formula  space group  case  observed  method  static refractive index in the independent-particle approximation  static birefringence Δn (IPA)
Sr2PtO4  Pbca  gap: HSE06, wavelength: 589, thickness: 500  -  r2SCAN with independent particles and HSE06's gap, at long wavelengths  2.38  0.238
lithium fluoride  -  gap: HSE06, wavelength: 589, thickness: 500  refractive index 1.3921 (cubic, single crystal, at 589 nm, 298 K)  r2SCAN+rVV10 with independent particles and HSE06's gap, at long wavelengths  1.39  0.000
cadmium metaarsenate  P-31m  gap: G0W0, wavelength: 589, thickness: 500  -  r2SCAN+rVV10 with independent particles and G0W0's gap, at long wavelengths  1.86  0.047
Ba4SrH4(CN2)3  P4/mbm  gap: HSE06, wavelength: 589, thickness: 500  -  r2SCAN with independent particles and HSE06's gap, at long wavelengths  1.90  0.152
Ni19FeO20  C2/c  gap: HSE06, wavelength: 589, thickness: 500  -  r2SCAN+U with independent particles and HSE06's gap, at long wavelengths  2.24  0.003
Zn4TiGe2SiN8  P2  gap: HSE06, wavelength: 589, thickness: 500  -  r2SCAN with independent particles and HSE06's gap, at long wavelengths  2.32  0.029
Bi12RuO20  R3  gap: HSE06, wavelength: 589, thickness: 500  -  r2SCAN with independent particles and HSE06's gap, at long wavelengths  2.36  0.023
ScIn7O12  R-3  gap: HSE06, wavelength: 589, thickness: 500  -  r2SCAN with independent particles and HSE06's gap, at long wavelengths  2.01  0.047
MnHfO3  R3c  gap: HSE06, wavelength: 589, thickness: 500  -  r2SCAN+U with independent particles and HSE06's gap, at long wavelengths  2.03  0.036
Pb3Hf2O10  Pbcn  gap: G0W0, wavelength: 589, thickness: 500  -  r2SCAN with independent particles and G0W0's gap, at long wavelengths  2.30  0.030
NaSr3SiS3  Pban  gap: HSE06, wavelength: 589, thickness: 500  -  r2SCAN with independent particles and HSE06's gap, at long wavelengths  2.33  0.046
LiSiB6  Cmce  gap: HSE06, wavelength: 589, thickness: 500  -  r2SCAN with independent particles and HSE06's gap, at long wavelengths  2.79  0.019
Mg2SeS  Pnma  gap: HSE06, wavelength: 589, thickness: 500  -  r2SCAN with independent particles and HSE06's gap, at long wavelengths  2.03  0.016
Al5Si4C4N5  P3m1  gap: HSE06, wavelength: 589, thickness: 500  -  r2SCAN+rVV10 with independent particles and HSE06's gap, at long wavelengths  2.26  0.002
Li8Sr3Ca3CuP3N12  P21  gap: HSE06, wavelength: 589, thickness: 500  -  r2SCAN with independent particles and HSE06's gap, at long wavelengths  2.12  0.076
Cs6InGaNb8W8O48  P1  gap: HSE06, wavelength: 589, thickness: 500  -  r2SCAN+U with independent particles and HSE06's gap, at long wavelengths  2.18  0.051
Rb2GdScO4  P-31m  gap: HSE06, wavelength: 589, thickness: 500  -  r2SCAN+rVV10 with independent particles and HSE06's gap, at long wavelengths  1.88  0.070
Tm7P3S6  P-31m  gap: HSE06, wavelength: 589, thickness: 500  -  r2SCAN+rVV10 with independent particles and HSE06's gap, at long wavelengths  2.81  0.124
LiSrCaMg2AlN4  P2/m  gap: HSE06, wavelength: 589, thickness: 500  -  r2SCAN with independent particles and HSE06's gap, at long wavelengths  2.17  0.071
AgAl27Sn14Te14  P1  gap: own, wavelength: 1310, thickness: 500  -  r2SCAN with independent particles and HSEsol's gap, at long wavelengths  3.42  0.127
TiSn5O12  P2/c  gap: HSE06, wavelength: 589, thickness: 500  -  r2SCAN+rVV10 with independent particles and HSE06's gap, at long wavelengths  2.03  0.043
lithium borocarbide  P63/mmc  gap: HSE06, wavelength: 589, thickness: 500  -  r2SCAN with independent particles and HSE06's gap, at long wavelengths  3.05  0.459
MgUHf22O24N16  Pm  gap: own, wavelength: 589, thickness: 500  -  r2SCAN with independent particles and r2SCANh's gap, at long wavelengths  2.21  0.151
silicon carbide  Pnma  gap: HSE06, wavelength: 589, thickness: 500  SiC (moissanite, P63mc): refractive index 2.69 (single crystal); SiC (phase not stated): size of the birefringence 0.043 (visible)  r2SCAN with independent particles and HSE06's gap, at long wavelengths  2.50  0.054
HgC12F23  P-1  gap: HSE06, wavelength: 589, thickness: 500  -  r2SCAN with independent particles and HSE06's gap, at long wavelengths  1.50  0.188
Mg7Cd5O12  P-3m1  gap: HSE06, wavelength: 589, thickness: 500  -  r2SCAN with independent particles and HSE06's gap, at long wavelengths  1.99  0.052